DFT results

LAK on r²SCAN geometries run on InGaZnO4 (amorphous, quench rate = 270 K/ps), O vacancy holding one H (charge 0; as H on metal; the missing O was bonded to 2 In, 1 Ga and 1 Zn; nearest metals Ga at 1.8 Å, Zn at 1.8 Å, In at 2.3 Å, In at 3.5 Å and In at 3.6 Å) (remark: not checked against measurements; a learned potential made the glass; this form is never the stable one in HSE06) finished: square root of the second central moment of the full EPR spectrum due to In, Ga and H hyperfine interactions = 491.0 mT, standard deviation of the complete electron paramagnetic resonance line shape from hyperfine coupling to all indium, gallium and hydrogen nuclei but the single largest contributor = 23.5 mT, spin delocalization (participation ratio, fraction of the ~170-atom cell) = 0.035